Calculated properties

Task: estimate the DFT (r2SCAN) result for Ta on Sn's site next to a vacancy of Sn in rutile SnO2 (P42/mnm) (charge -3, atom: O with 2 Sn at 1.92 to 1.95 Å, 2.2 Å from the defect).
Answer: Bader charge of O (ground state) -1.24 e and change in the Bader charge of O (from the perfect crystal) 0.05 e

Q: What does hybrid DFT (HSE06) give for near-interfacial V_O defect containing 2 added H atoms, a-HfO<sub>2</sub> on a-In<sub>3</sub>GaZn<sub>2</sub>O<sub>8</sub> (0.1 Å from interface 1 on the amorphous HfO<sub>2</sub> side) (remark: one site in one model; the passivant doesn't stay bonded at the defect)?
A: The net spin moment (charge state +4) is 0.00 μB.

Task: estimate the ωB97M-V//ωB97X-D3(BJ) result for the gas-phase dissociative electron attachment e⁻ + TaCl4(acac) → TaCl4 + acac⁻ (acac: acetylacetonato) (remark: not checked against measurements).
Answer: thermochemical threshold energy at 0 K 1.53 eV

Task: estimate the LAK with a full core hole on r²SCAN geometries result for an O atom (neighbours Ga at 1.85 Å (which has 4 O), Ga at 1.85 Å (4 O), Ga at 2.02 Å (5 O)) in amorphous-phase Ga<sub>2</sub>O<sub>3</sub> (quenched structure 2, no defects, broadening of 1 eV, energy axis shifted so the ZnO peak matches experiment) (remark: not checked against measurements; a learned potential made the glass).
Answer: peak cross-section of the O K-edge absorption (1st of 2 peaks) 1.43 Mb and peak cross-section of the O K-edge absorption (2nd of 2 peaks) 0.66 Mb